DFT results

[ωB97M-V//ωB97X-D3(BJ)] the gas-phase dissociation GaMe2(OtBu)⁻ → GaMe2 + OtBu⁻ (remark: not checked against measurements; the ion is at best metastable): 0 K dissociation energy = 2.33 eV